According to PET-OMat-S (machine-learned potential), CuNi₂Pt in #187 has a Hill-averaged shear modulus GH of 72.66 GPa, a Young's modulus E in the Hill approximation of 193.7 GPa, a stiffness matrix element C11 of 322.3 GPa, a stiffness matrix element C12 of 147.9 GPa, a stiffness matrix element C13 of 125.8 GPa and a stiffness matrix element C33 of 299.9 GPa.
At the SevenNet-0 (machine-learned potential) level, ordered HfSn₀.₅Si₀.₅O₄ in #47 shows a Hill-averaged shear modulus GH of 93.41 GPa, a Young's modulus E in the Hill approximation of 245.9 GPa, a Poisson's ratio νH in the Hill approximation of 0.317, an isotropic aggregate VP of 6.776 km s⁻¹, a transverse sound velocity vt of the polycrystalline aggregate of 3.511 km s⁻¹ and a Debye temperature from elastic constants of 517.8 K.